Within rev-vdW-DF2, an ordered monolayer of the phosphonic acid C4H11O3P (R-PO(OH)2 → RPO3H* + ½ H2, R = butyl) on pristine (111) facet of Rh (remark: not checked against measurements; a small difference, which magnifies errors) is found to have a ΔE_rxn per additional molecule for a coverage change from 3.22 to 4.02 nm⁻² (exothermic if negative) of -1.7 eV and a ΔE_rxn per additional molecule for a coverage change from 4.02 to 4.60 nm⁻² (exothermic if negative) of -1.6 eV. A Si atom (bonded to 3 Cl and Si) of intact adsorbed Si2Cl6 on clean monoclinic HfO2(001) surface (coverage 0.95 × 10¹⁴ cm⁻²) was studied in PBEsol ΔSCF on r2SCAN+rVV10 geometries (remark: its lab check passed, but had no case like this; the surface is metastable, as it has a lower form; at best metastable, as a reacted form is lower), where its Si 2p3/2 core-level binding energy (CLBE, from the surface's pre-adsorption vacuum level, aligned to one measured peak) equals 107.37 eV.